First-principles data

According to PBEsol (partly with r2SCAN force constants) + T-matrix and Boltzmann transport, Co on Al's site in zinc-blende AlAs (F-43m) (charge -1, 3 unpaired electrons, no free-carrier scattering, 1e20 defects/cm³) (remark: the same calculation in r2SCAN missed its lab check on dopants that give free carriers; the defect's scattering is probably a little low; leaves out scattering by the defect's spin or reorientation) has a mean defect-induced phonon scattering rate at 0.5 THz of 0.0084 ns⁻¹, a mean defect-induced phonon scattering rate at 1 THz of 0.17 ns⁻¹, a mean defect-induced phonon scattering rate at 1.5 THz of 1.1 ns⁻¹, a mean defect-induced phonon scattering rate at 2 THz of 5.7 ns⁻¹, a mean defect-induced phonon scattering rate at 3 THz of 25 ns⁻¹ and a mean defect-induced phonon scattering rate at 4 THz of 30 ns⁻¹.
At the HSE06 (partly with r2SCAN force constants) + T-matrix and Boltzmann transport level, an O interstitial defect (O_i) in zinc-blende BP (F-43m) (neutral, 1e20 defects/cm³) (remark: the same calculation in r2SCAN missed its lab check; from a small supercell, whose images affect the defect strongly) shows a mean defect-induced phonon scattering rate at 1.5 THz of 0.017 ns⁻¹, a mean defect-induced phonon scattering rate at 2 THz of 0.064 ns⁻¹, a mean defect-induced phonon scattering rate at 3 THz of 0.97 ns⁻¹, a mean defect-induced phonon scattering rate at 4 THz of 81 ns⁻¹, a mean defect-induced phonon scattering rate at 6 THz of 64 ns⁻¹ and a mean defect-induced phonon scattering rate at 8 THz of 63 ns⁻¹.
According to PBEsol (partly with r2SCAN force constants) + T-matrix and Boltzmann transport, Te on C's site in 3C-SiC (F-43m) (charge +2, no free-carrier scattering, 1e20 defects/cm³) (remark: the same calculation in r2SCAN missed its lab check on dopants that give free carriers; the defect's scattering is probably a little low) has a mean defect-induced phonon scattering rate at 2 THz of 2.5 ns⁻¹, a mean defect-induced phonon scattering rate at 3 THz of 47 ns⁻¹, a mean defect-induced phonon scattering rate at 4 THz of 690 ns⁻¹, a mean defect-induced phonon scattering rate at 6 THz of 72 ns⁻¹, a mean defect-induced phonon scattering rate at 8 THz of 130 ns⁻¹ and a mean defect-induced phonon scattering rate at 12 THz of 120 ns⁻¹.
According to HSE06 (partly with r2SCAN force constants) + T-matrix and Boltzmann transport, C on Ga's site in beta-Ga2O3 (C2/m) (tetrahedral Ga site, charge +1, C relaxed off the site, no free-carrier scattering, 1e20 defects/cm³) (remark: the same calculation in r2SCAN missed its lab check on dopants that give free carriers; the defect's scattering is probably a little low) has a mean defect-induced phonon scattering rate at 1.5 THz of 4.5 ns⁻¹, a mean defect-induced phonon scattering rate at 2 THz of 15 ns⁻¹, a mean defect-induced phonon scattering rate at 3 THz of 85 ns⁻¹, a mean defect-induced phonon scattering rate at 4 THz of 94 ns⁻¹ and a mean defect-induced phonon scattering rate at 6 THz of 120 ns⁻¹.
At the r2SCAN + T-matrix and Boltzmann transport level, Y at the Si position (Y_Si) in zinc-blende Ge0.5Si0.5 (ordered model, charge +1, Y relaxed off the site, no free-carrier scattering, 1e20 defects/cm³) (remark: this method missed its lab check on dopants that give free carriers; rough, as its electronic state depends on the k-points; the real, disordered material conducts heat much less well; sensitive to a small gap between the defect's levels) shows a mean defect-induced phonon scattering rate at 0.5 THz of 0.081 ns⁻¹, a mean defect-induced phonon scattering rate at 1 THz of 1.9 ns⁻¹, a mean defect-induced phonon scattering rate at 1.5 THz of 220 ns⁻¹, a mean defect-induced phonon scattering rate at 2 THz of 96 ns⁻¹, a mean defect-induced phonon scattering rate at 3 THz of 130 ns⁻¹ and a mean defect-induced phonon scattering rate at 4 THz of 110 ns⁻¹.
At the PBEsol (partly with r2SCAN force constants) + T-matrix and Boltzmann transport level, P on Si's site in β-Si3N4 (P63/m) (charge +1, no free-carrier scattering, 1e20 defects/cm³) (remark: the same calculation in r2SCAN missed its lab check on dopants that give free carriers; the defect's scattering is probably a little low; this method makes the pure crystal's conductivity far too high) shows a mean defect-induced phonon scattering rate at 2 THz of 0.049 ns⁻¹, a mean defect-induced phonon scattering rate at 3 THz of 0.45 ns⁻¹, a mean defect-induced phonon scattering rate at 4 THz of 0.70 ns⁻¹, a mean defect-induced phonon scattering rate at 6 THz of 4.3 ns⁻¹, a mean defect-induced phonon scattering rate at 8 THz of 14 ns⁻¹ and a mean defect-induced phonon scattering rate at 12 THz of 24 ns⁻¹.
According to HSE06 (partly with r2SCAN force constants) + T-matrix and Boltzmann transport, B on N's site in wurtzite AlN (P63mc) (charge -2, no free-carrier scattering, 1e20 defects/cm³) (remark: the same calculation in r2SCAN missed its lab check on dopants that give free carriers; the defect's scattering is probably a little low; the change in the bonds probably reaches beyond the atoms calculated) has a mean defect-induced phonon scattering rate at 2 THz of 0.52 ns⁻¹, a mean defect-induced phonon scattering rate at 3 THz of 3.9 ns⁻¹, a mean defect-induced phonon scattering rate at 4 THz of 110 ns⁻¹, a mean defect-induced phonon scattering rate at 6 THz of 55 ns⁻¹, a mean defect-induced phonon scattering rate at 8 THz of 87 ns⁻¹ and a mean defect-induced phonon scattering rate at 12 THz of 87 ns⁻¹.
At the r2SCAN + T-matrix and Boltzmann transport level, a vacancy on O's site in monoclinic HfO2 (P21/c) (threefold O site, neutral, 1e20 defects/cm³) (remark: this method missed its lab check; the host's anharmonic force constants fit less well than usual; a lower structure may have been missed; this charge state may not be the stable one) shows a mean defect-induced phonon scattering rate at 1.5 THz of 1.9 ns⁻¹, a mean defect-induced phonon scattering rate at 2 THz of 8.9 ns⁻¹, a mean defect-induced phonon scattering rate at 3 THz of 37 ns⁻¹, a mean defect-induced phonon scattering rate at 4 THz of 31 ns⁻¹, a mean defect-induced phonon scattering rate at 6 THz of 41 ns⁻¹ and a mean defect-induced phonon scattering rate at 8 THz of 61 ns⁻¹.
At the r2SCAN + T-matrix and Boltzmann transport level, Ca at the Zn position (Ca_Zn) in B4 ZnO (neutral, 1e20 defects/cm³) (remark: this method missed its lab check; the longest shear waves are probably too slow) shows a mean defect-induced phonon scattering rate at 0.5 THz of 0.10 ns⁻¹ and a mean defect-induced phonon scattering rate at 1 THz of 1.1 ns⁻¹.
According to PBEsol (partly with r2SCAN force constants) + T-matrix and Boltzmann transport, substitutional W (W_C) in diamond (C) (neutral, 2 unpaired electrons, 1e20 defects/cm³) (remark: the same calculation in r2SCAN missed its lab check; leaves out scattering by the defect's spin or reorientation; from a small supercell, whose images affect the defect strongly) has a mean defect-induced phonon scattering rate at 4 THz of 1700 ns⁻¹, a mean defect-induced phonon scattering rate at 6 THz of 46 ns⁻¹, a mean defect-induced phonon scattering rate at 8 THz of 36 ns⁻¹, a mean defect-induced phonon scattering rate at 12 THz of 75 ns⁻¹, a mean defect-induced phonon scattering rate at 16 THz of 180 ns⁻¹ and a mean defect-induced phonon scattering rate at 24 THz of 120 ns⁻¹.
At the r2SCAN + T-matrix and Boltzmann transport level, Zn at the Be position (Zn_Be) in bromellite (BeO) (neutral, 1e20 defects/cm³) (remark: this method missed its lab check) shows a mean defect-induced phonon scattering rate at 3 THz of 6.5 ns⁻¹, a mean defect-induced phonon scattering rate at 4 THz of 88 ns⁻¹, a mean defect-induced phonon scattering rate at 6 THz of 160 ns⁻¹, a mean defect-induced phonon scattering rate at 8 THz of 68 ns⁻¹, a mean defect-induced phonon scattering rate at 12 THz of 76 ns⁻¹ and a mean defect-induced phonon scattering rate at 16 THz of 89 ns⁻¹.
According to HSE06 (partly with r2SCAN force constants) + T-matrix and Boltzmann transport, Mn at the Mg position (Mn_Mg) in B1 MgO (charge +2, 3 unpaired electrons, no free-carrier scattering, 1e20 defects/cm³) (remark: the same calculation in r2SCAN missed its lab check on dopants that give free carriers; the defect's scattering is probably a little low; leaves out scattering by the defect's spin or reorientation) has a mean defect-induced phonon scattering rate at 2 THz of 0.22 ns⁻¹, a mean defect-induced phonon scattering rate at 3 THz of 1.2 ns⁻¹, a mean defect-induced phonon scattering rate at 4 THz of 4.8 ns⁻¹, a mean defect-induced phonon scattering rate at 6 THz of 77 ns⁻¹, a mean defect-induced phonon scattering rate at 8 THz of 98 ns⁻¹ and a mean defect-induced phonon scattering rate at 12 THz of 140 ns⁻¹.
According to HSE06 (partly with r2SCAN force constants) + T-matrix and Boltzmann transport, substitutional Mg (Mg_Ge) in diamond-cubic Ge (Fd-3m) (charge -2, no free-carrier scattering, 1e20 defects/cm³) (remark: the same calculation in r2SCAN missed its lab check on dopants that give free carriers) has a mean defect-induced phonon scattering rate at 0.5 THz of 0.090 ns⁻¹, a mean defect-induced phonon scattering rate at 1 THz of 1.8 ns⁻¹, a mean defect-induced phonon scattering rate at 1.5 THz of 17 ns⁻¹, a mean defect-induced phonon scattering rate at 2 THz of 140 ns⁻¹, a mean defect-induced phonon scattering rate at 3 THz of 59 ns⁻¹ and a mean defect-induced phonon scattering rate at 4 THz of 14 ns⁻¹.
At the HSE06 (partly with r2SCAN force constants) + T-matrix and Boltzmann transport level, V_O in ZnInGaO4 (R3m) (ordered model, (1 Ga + 3 In)-coordinated O site, neutral, 1e20 defects/cm³) (remark: the same calculation in r2SCAN missed its lab check; the real, disordered material conducts heat much less well; a lower structure may have been missed; this charge state may not be the stable one) shows a mean defect-induced phonon scattering rate at 0.5 THz of 0.062 ns⁻¹, a mean defect-induced phonon scattering rate at 1 THz of 1.1 ns⁻¹, a mean defect-induced phonon scattering rate at 1.5 THz of 8.6 ns⁻¹, a mean defect-induced phonon scattering rate at 2 THz of 120 ns⁻¹, a mean defect-induced phonon scattering rate at 3 THz of 59 ns⁻¹ and a mean defect-induced phonon scattering rate at 4 THz of 87 ns⁻¹.
At the PBEsol (partly with r2SCAN force constants) + T-matrix and Boltzmann transport level, interstitial Mg in alpha-Al2O3 (R-3c) (charge +2, no free-carrier scattering, 1e20 defects/cm³) (remark: the same calculation in r2SCAN missed its lab check on dopants that give free carriers; the defect's scattering is probably a little low) shows a mean defect-induced phonon scattering rate at 2 THz of 0.81 ns⁻¹, a mean defect-induced phonon scattering rate at 3 THz of 4.1 ns⁻¹, a mean defect-induced phonon scattering rate at 4 THz of 14 ns⁻¹, a mean defect-induced phonon scattering rate at 6 THz of 140 ns⁻¹, a mean defect-induced phonon scattering rate at 8 THz of 180 ns⁻¹ and a mean defect-induced phonon scattering rate at 12 THz of 190 ns⁻¹.
At the PBEsol (partly with r2SCAN force constants) + T-matrix and Boltzmann transport level, F at the P position (F_P) in zinc-blende AlP (F-43m) (charge +2, F relaxed off the site, no free-carrier scattering, 1e20 defects/cm³) (remark: the same calculation in r2SCAN missed its lab check on dopants that give free carriers; the defect's scattering is probably a little low) shows a mean defect-induced phonon scattering rate at 1 THz of 0.56 ns⁻¹, a mean defect-induced phonon scattering rate at 1.5 THz of 3.6 ns⁻¹, a mean defect-induced phonon scattering rate at 2 THz of 16 ns⁻¹, a mean defect-induced phonon scattering rate at 3 THz of 150 ns⁻¹, a mean defect-induced phonon scattering rate at 4 THz of 120 ns⁻¹ and a mean defect-induced phonon scattering rate at 6 THz of 150 ns⁻¹.
At the r2SCAN + T-matrix and Boltzmann transport level, Pt on Sn's site in rutile SnO2 (P42/mnm) (neutral, 1e20 defects/cm³) (remark: this method missed its lab check) shows a mean defect-induced phonon scattering rate at 1.5 THz of 0.53 ns⁻¹, a mean defect-induced phonon scattering rate at 2 THz of 1.6 ns⁻¹, a mean defect-induced phonon scattering rate at 3 THz of 9.0 ns⁻¹, a mean defect-induced phonon scattering rate at 4 THz of 30 ns⁻¹, a mean defect-induced phonon scattering rate at 6 THz of 28 ns⁻¹ and a mean defect-induced phonon scattering rate at 8 THz of 54 ns⁻¹.
According to r2SCAN + T-matrix and Boltzmann transport, a vacancy on N's site in wurtzite GaN (P63mc) (charge +3, no free-carrier scattering, 1e20 defects/cm³) (remark: this method missed its lab check on dopants that give free carriers; the defect's scattering is probably a little low; a lower structure may have been missed; this charge state may not be the stable one) has a mean defect-induced phonon scattering rate at 1 THz of 0.26 ns⁻¹, a mean defect-induced phonon scattering rate at 1.5 THz of 1.5 ns⁻¹, a mean defect-induced phonon scattering rate at 2 THz of 5.2 ns⁻¹, a mean defect-induced phonon scattering rate at 3 THz of 65 ns⁻¹, a mean defect-induced phonon scattering rate at 4 THz of 130 ns⁻¹ and a mean defect-induced phonon scattering rate at 6 THz of 78 ns⁻¹.
According to r2SCAN + T-matrix and Boltzmann transport, substitutional Nb (Nb_Si) in diamond cubic Si (charge -1, 2 unpaired electrons, no free-carrier scattering, 1e20 defects/cm³) (remark: this method missed its lab check on dopants that give free carriers; leaves out scattering by the defect's spin or reorientation) has a mean defect-induced phonon scattering rate at 1 THz of 0.39 ns⁻¹, a mean defect-induced phonon scattering rate at 1.5 THz of 2.9 ns⁻¹, a mean defect-induced phonon scattering rate at 2 THz of 26 ns⁻¹, a mean defect-induced phonon scattering rate at 3 THz of 100 ns⁻¹, a mean defect-induced phonon scattering rate at 4 THz of 190 ns⁻¹ and a mean defect-induced phonon scattering rate at 6 THz of 130 ns⁻¹.
According to r2SCAN + T-matrix and Boltzmann transport, Fe at the B position (Fe_B) in BN (F-43m) (charge +1, no free-carrier scattering, 1e20 defects/cm³) (remark: this method missed its lab check on dopants that give free carriers; the defect's scattering is probably a little low) has a mean defect-induced phonon scattering rate at 3 THz of 0.48 ns⁻¹, a mean defect-induced phonon scattering rate at 4 THz of 2.0 ns⁻¹, a mean defect-induced phonon scattering rate at 6 THz of 32 ns⁻¹, a mean defect-induced phonon scattering rate at 8 THz of 550 ns⁻¹, a mean defect-induced phonon scattering rate at 12 THz of 84 ns⁻¹ and a mean defect-induced phonon scattering rate at 16 THz of 93 ns⁻¹.
At the r2SCAN + T-matrix and Boltzmann transport level, P at the Sb position (P_Sb) in cubic GaSb (neutral, 1e20 defects/cm³) (remark: this method missed its lab check) shows a mean defect-induced phonon scattering rate at 0.5 THz of 0.036 ns⁻¹, a mean defect-induced phonon scattering rate at 1 THz of 0.72 ns⁻¹, a mean defect-induced phonon scattering rate at 1.5 THz of 10 ns⁻¹, a mean defect-induced phonon scattering rate at 2 THz of 48 ns⁻¹ and a mean defect-induced phonon scattering rate at 3 THz of 20 ns⁻¹.
At the HSE06 (partly with r2SCAN force constants) + T-matrix and Boltzmann transport level, Zr on B's site in cubic BAs (F-43m) (charge +1, Zr relaxed off the site, no free-carrier scattering, 1e20 defects/cm³) (remark: the same calculation in r2SCAN missed its lab check on dopants that give free carriers; from a small supercell, whose images affect the defect strongly) shows a mean defect-induced phonon scattering rate at 1.5 THz of 1.1 ns⁻¹, a mean defect-induced phonon scattering rate at 2 THz of 4.3 ns⁻¹, a mean defect-induced phonon scattering rate at 3 THz of 100 ns⁻¹, a mean defect-induced phonon scattering rate at 4 THz of 160 ns⁻¹, a mean defect-induced phonon scattering rate at 6 THz of 98 ns⁻¹ and a mean defect-induced phonon scattering rate at 8 THz of 99 ns⁻¹.
At the PBEsol (partly with r2SCAN force constants) + T-matrix and Boltzmann transport level, V_As in cubic InAs (F-43m) (charge +3, no free-carrier scattering, 1e20 defects/cm³) (remark: the same calculation in r2SCAN missed its lab check on dopants that give free carriers; the defect's scattering is probably a little low; the host's gap nearly or wholly closes in this functional; a lower structure may have been missed; this charge state may not be the stable one) shows a mean defect-induced phonon scattering rate at 0.5 THz of 1.4 ns⁻¹, a mean defect-induced phonon scattering rate at 1 THz of 58 ns⁻¹, a mean defect-induced phonon scattering rate at 1.5 THz of 100 ns⁻¹ and a mean defect-induced phonon scattering rate at 2 THz of 93 ns⁻¹.
According to r2SCAN + T-matrix and Boltzmann transport, C at the Ga position (C_Ga) in zinc-blende GaAs (charge -1, no free-carrier scattering, 1e20 defects/cm³) (remark: this method missed its lab check on dopants that give free carriers; the defect's scattering is probably a little low) has a mean defect-induced phonon scattering rate at 0.5 THz of 0.14 ns⁻¹, a mean defect-induced phonon scattering rate at 1 THz of 3.0 ns⁻¹, a mean defect-induced phonon scattering rate at 1.5 THz of 26 ns⁻¹, a mean defect-induced phonon scattering rate at 2 THz of 63 ns⁻¹, a mean defect-induced phonon scattering rate at 3 THz of 45 ns⁻¹ and a mean defect-induced phonon scattering rate at 4 THz of 68 ns⁻¹.